Calculated properties

Compound, Symmetry, Theory, Formation energy [eV/atom]
TaNbAsP, Imm2, PET-OMat-S (machine-learned potential), -0.77